Calculated properties

Q: What does LDA+SOC give for PdPtSe₄ (P2₁/c) (remark: doubtful: it includes the strain energy of another functional's geometry)?
A: The energy of mixing from PdSe2 and PtSe2 in the Pbca structure is -2.360 meV/atom.

Q: What does LDA+SOC give for PdPt₃Se₈ (R-3) (remark: doubtful: it includes the strain energy of another functional's geometry)?
A: The energy of mixing from PdSe2 and PtSe2 in the Pbca structure is -2.415 meV/atom.